DFT results

We ran r2SCAN on EuGdAlO4 (I4mm) and found that its mass density is 7.97 g/cm³, its energy relative to competing phases is 6 meV per atom and its cohesion energy is 6.44 eV atom⁻¹.
We ran r2SCAN on Ga8CoZr2 (P4/mmm, No. 123) and found that its total magnetic moment per atom is 0.00 Bohr magnetons per atom.
When the (110) facet of Mn12Ge5 (I4/m, No. 87) is calculated with r2SCAN, the surface formation energy is 1.30 J/m^2.
When the (001) facet of BiZr3 (I-4, No. 82) is calculated with r2SCAN, the work function φ is 3.52 eV.
We ran HSE06 on GaCsO2 (Fd-3m, No. 227) and found that its total magnetic moment per atom is 0.00 Bohr magnetons per atom.
We ran Boltzmann equation in r2SCAN+rVV10 on bismuth disulfide (C2/m, No. 12) and found that its fraction of the phonon thermal conductivity carried by interband tunneling at 300 K (r2SCAN BTE) is 12.19 %, its anisotropy factor κ_lat(max)/κ_lat(min) at T = 300 K from the BTE with the r2SCAN meta-GGA is 3.52, its lowest directional κ_L at 300 K (r2SCAN, phonon BTE) is 0.70 W m-1 K-1, its mean relative phonon linewidth at 300 K (BTE, r2SCAN) is 4.25 % and its direction-averaged lattice thermal conductivity κ_L at 300 K from dispersion-corrected r2SCAN is 1.6 W m-1 K-1.
We ran r2SCAN on ScLa3O6 (Ia-3, No. 206) (temperature: 300) and found that its maximum over directions of the r2SCAN lattice thermal conductivity (LTC) at 300 K is 2.63 W m-1 K-1, its lattice contribution to the thermal conductivity at 300 K (directional average, single isotope per element, r2SCAN + BTE) is 2.63 W m-1 K-1, its r2SCAN BTE 4ph share of heat-carrying phonon scattering at T = 300 K is 3.9 %, its cutoff MFP giving half of the total lattice thermal conductivity at 300 K by the BTE with the r2SCAN meta-GGA is 29.4 nm, its κ_L along a at 300 K (BTE, r2SCAN) is 2.63 W m-1 K-1 and its lattice thermal cond. κ_latt ∥ b (T = 300 K, r2SCAN, Boltzmann eq.) is 2.63 W m-1 K-1.
We ran r2SCAN+D4, with independent particles on Al2Zn (P-3m1, No. 164) and found that its optical constant k of the film at 365 nm is 4.57 and its film refractive index at 365 nm is 0.69.
We ran r2SCAN on KSc3Se4 (P63/mmc) and found that its spread of the SC gap Δ(k) over the FS (r2SCAN, incl. any SOC correction) is 79 %, its clean-limit London penetration depth (r2SCAN, with any spin-orbit correction) is 93 nm, its intrinsic coherence length ξ_0 (r²SCAN, SOC-corrected where applicable) is 122 nm, its r2SCAN λ⟨ω²⟩ with spin-orbit correction where applied is 167 meV² and its α²F-weighted log-average phonon energy from r2SCAN, including any correction for SOC is 14.4 meV.
When BiHg3Cs (Cmcm, No. 63) is calculated with r2SCAN+rVV10, the atomic volume is 32.9 Å^3/atom.
When Mg3MoO6 (R-3) is calculated with r2SCAN+rVV10, the formation energy from the elements is -2.69 eV atom⁻¹.
We ran r2SCAN+U with the gap of HSE06, with independent particles on Ga2Mn3O8 (C2/m, No. 12) and found that its optical constant k of the film at 365 nm is 0.09 and its film refractive index at 365 nm is 2.45.